Simulation summary

* FePt4Ni4 (No. 139), neutral iron-on-nickel antisite defect, vs. pure elements, 27 atoms/cell: r2SCAN E_form -0.36 eV
* SrMgAu2Ga2 (No. 12): MACE-MPA-0 (machine-learned potential) average volume per atom 21.8 Å^3/atom
* La6RhSb2 (No. 157), neutral nitrogen interstitial defect, 27-atom host supercell: HISS DOS near EF (about ±0.4 eV) 0.807 states/eV per atom
* AlB2-type niobium diboride (No. 191), erbium-on-niobium substitution, on 1 of 8 sublattice sites: HSE06 DOS near EF (about ±0.4 eV) 0.294 states/eV per atom, near-EF spin polarization -13.01 %, total spin magnetic moment of the cell 2.344 μ_B, highest spin moment of any atom 2.621 μ_B
* germanium (No. 136), (101) surface, 9.7 Å thick hydrogen-passivated film: r²SCAN+D3(BJ) computed min. direct gap 1.941 eV
* Ta2AgCuAl2 (Pm), Sc substituting for Ta (next to 2 Ag, 7 Al, 3 Cu and 4 Ta), 1 in 12: HSE06 (remark: doubtful: it includes the strain energy of another functional's geometry) substitution energy 0.07 eV
* Ca3As2P (No. 189), neutral calcium-site vacancy (site 2 of 2), vs. pure elements, 36 atoms/cell: r²SCAN+SOC (remark: doubtful: it includes the strain energy of another functional's geometry) E_form 4.34 eV
* IrRhCoAl3 (P4mm), (110) surface, 8.3 Å film: LDA DOS near EF (about ±0.2 eV) 0.581 states/eV per atom, near-EF spin polarization -7.51 %, highest spin moment of any atom 0.163 μ_B
* CuTeSe (P213), P substituting for Se, 25% P: v2-sregTM DOS near EF (about ±0.4 eV) 0.636 states/eV per atom
* LaYSeS (No. 160): PBEsol stiffness matrix element C13 75.08 GPa, stiffness matrix element C33 117.0 GPa, stiffness matrix element C44 70.02 GPa, ν (Hill average) 0.297, longitudinal wave speed cL in a polycrystal 4.866 km/s, speed of sound (shear waves, polycrystal) 2.614 km/s
* rubidium hafnium chloride (No. 148), (0001) surface, film thickness 11.6 Å: r2SCAN (remark: doubtful: it includes the strain energy of another functional's geometry) specific surface energy 0.07 J m⁻²
* InGa4Al2P7 (No. 160), neutral gallium-on-phosphorus antisite defect (site 4 of 7), 42-atom host supercell: r2SCAN mean outward relaxation of the nearest neighbours around the defect 0.084 angstrom, maximum change in position of a host atom 0.128 angstrom